MACE-MPA-0 (machine-learned potential) run on CuPt-ordered InAlP2 in R3m, +2% uniaxial strain along [0001] finished: volume = 23.8 Å³/atom
PBEsol run on SnPtS2Se2 in Imm2 finished: formation energy = -0.41 eV/atom